Calculated properties

compound  system  method  remark  energy barrier from the adsorbed reactants to the transition state [eV]  TS energy relative to isolated reactants [eV]  back-reaction barrier [eV]
α-cristobalite SiO2(101) at 4.9 NH2/nm²  etch step (*O)2Si(OH)2 + H2O(g) → (*O)Si(OH)3 + *OH (H2O breaking the Si-O back bond; once the site has reacted with 1 H2O), cell area 1.63 nm²  r2SCAN+rVV10  this method missed its lab check on barriers; the surface is metastable, as it has a lower form  1.52  0.96  0.91